{"formula": "a free-standing (011) film of 8 cation layers cut from polar orthorhombic (Pca21) Hf0.5Zr0.5O2", "case": "polar axis c, Hf and Zr in alternate planes, with 3 × (O replaced by NH) on each face per 37 Å² cell", "xc": "r2SCAN+rVV10", "remark": "not checked against measurements; the bare film is only metastable; it may have no barrier to the lower form; sensitive to the arrangement of H; only metastable", "change in ionisation energy from the bare film (from the bulk band edge, mean of both faces) [eV]": -0.94}